Calculated properties

MACE-MPA-0+D3(BJ) (machine-learned potential) run on rhombohedral BiInSe3 (space group R3m, no. 160), two-dimensional crystal, 3L finished: cleavage energy = 0.38 J/m²
PBE run on ordered Hf0.5Ti0.5GeTe4, two-dimensional crystal finished: formation energy = -0.41 eV per atom